Computed values

With DD-PBE0 on HSE06 geometries, we obtain for the lanthanum-vacancy pair (La_Hf–V_O) in m-HfO2 (charge -2, spin 1/2, on the O site with 3 Hf at a mean 2.08 Å, about C1 symmetry, nucleus: La with 7 O at 2.25 to 3.15 Å, part of the defect, 3.49 Å from the atom with the most spin) a Voronoi spin population of the atom of 0.028 electrons.

With r²SCAN on HSE06 geometries, we obtain for the boron-nitrogen pair (B_Si–N_Si) in diamond cubic Si (Fd-3m, no. 227) (charge -1, spin 1/2, about C3v symmetry, nucleus: Si with 4 Si at 2.35 to 2.36 Å, 3.42 Å from the atom with the most spin, mean of 3 alike) (remark: sensitive to the k-mesh) a Voronoi spin population of the atom of 0.029 electrons.

With r²SCAN on HSE06 geometries, we obtain for iridium incorporated on the silicon sublattice in α-quartz SiO2 (charge +2, spin 1/2, about C2 symmetry, nucleus: Si with 4 O at 1.58 to 1.74 Å, 3.23 Å from the atom with the most spin, mean of 2 alike) a Voronoi spin population of the atom of 0.000 electrons.

With DD-PBE0 on HSE06 geometries, we obtain for manganese incorporated on the silicon sublattice in beta-Si3N4 (P63/m, no. 176) (charge -2, spin 5/2, about Cs symmetry, nucleus: Si with 4 N at 1.64 to 1.75 Å, 3.1 Å from the atom with the most spin) a Voronoi spin population of the atom of 0.013 electrons.